Compound; Case; Method; Remark; Result
gaseous SnMe3(OMe)⁻; doublet, anion of: methoxotrimethyltin; ωB97X-D3(BJ); the ion is at best metastable; "shortest Sn-C distance (center to ligand) 2.174 Å; longest Sn-C distance (center to ligand) 2.281 Å; Sn-O distance 2.167 Å; smallest C-Sn-C angle 96 degrees; largest C-Sn-C angle 103 degrees; smallest C-Sn-O angle 89 degrees"
pristine MgO(100) surface; ligand transfer O* + SO2Cl2 → O-SO2Cl* + Cl*, which hands Cl to a top Mg atom (originally bonded to 5 O), cell area 1.41 nm²; rev-vdW-DF2//r2SCAN+rVV10; "not checked against measurements; the ligand ends on another atom"; reaction energy (from the separated reactants to the product) -1.36 eV
amorphous InGaZnO₄ with a low mass density of 4.75 g cm⁻³; Ga atom (bonded to 4 O at 1.82 to 1.95 Å), defect-free, melt-quenched sample 6; r2SCAN with semicore states; "such values missed their lab check; a learned potential made the glass"; quadrupole coupling C_Q of ⁷¹Ga -25.1 MHz
SiO₂ on (111) silicon; "Si atom (bonded to 3 Si at 2.36 to 2.37 Å; 0.0 Å from the defect's centre; 0.4 Å into the Si from the interface) at a Si dangling bond (backed by three Si, a centre of the Pb family) (charge -1; 0.4 Å into the Si from the interface) in a stack"; PBEsol ΔSCF on HSE06 geometries; "atoms' shifts narrowly missed their lab check; one small model of the interface; the frozen core made Si's shifts 12% too large in test molecules"; "core-level Si 2p binding-energy shift (relative to the mean line inside the Si without the defect) -1.29 eV; initial-state part of the Si 2p shift (relative to the mean line inside the Si without the defect) -1.32 eV; final-state (screening) part of the Si 2p shift (relative to the mean line inside the Si without the defect) 0.03 eV"